RPA@r2SCAN run on cubic intermetallic LiPd₂Sn [No. 225] finished: E_f = -0.7 eV atom⁻¹
HSE run on rhombohedral hafnium tantalum carbide (Hf₂TaC₂) [No. 166] finished: average volume per atom = 14 Å³/atom
GGA-PBEsol run on orthorhombic intermetallic Au₂Cu [No. 71], in the Au₂Ag lattice finished: frequency of the lowest Γ-point optical mode (negative values denote imaginary frequencies) = 54.31 cm^-1
vdW-DF2 run on cubic strontium lutetium iron oxide (Sr₂LuFeO₆) [No. 225] (remark: not the ground state; without LO-TO splitting) finished: highest-frequency Γ mode without LO–TO splitting = 721 cm^-1
r2SCAN+D3(BJ) run on monoclinic zirconium tungsten sulfide (ZrWS₄) [No. 8] finished: near-Fermi-level density of states (DOS, window half-width ≈ 0.2 eV) = 0.446 states/eV per atom
rMGGAC run on rhombohedral AlBAs₂ [No. 160], uniaxially strained by -3% along [1-100], zero transverse strain finished: computed Eg^dir = 1.462 eV
SCAN+rVV10 run on rhombohedral zirconium tin selenide (ZrSn₂Se₆) [No. 148] finished: average volume per atom = 27 Å³/atom
GAM run on trigonal intermetallic Cu₂Ga₂Al [No. 164] finished: average volume per atom = 16 Å³/atom